DFT results

At the HSE06 on r²SCAN geometries level, an O atom (bonded to 1 In, 2 Ga and 1 Zn; to 2 Ga and 1 Zn without the defect; 3.69 Å from the defect) at an O vacancy holding one H (charge -1; as H on metal; the missing O was bonded to 1 Ga and 3 Zn; nearest metals Ga at 1.7 Å, Zn at 1.8 Å, Zn at 2.1 Å, Ga at 3.7 Å and In at 3.7 Å) in amorphous InGaZnO4 of low density (4.75 g/cm³) (remark: such values missed their lab check; a learned potential made the glass; it may ionize in a larger cell; metals trap two of the electrons, and in HSE06 such forms are almost never as stable as charge +1) shows an oxygen-17 quadrupolar coupling C_Q of -3.60 MHz.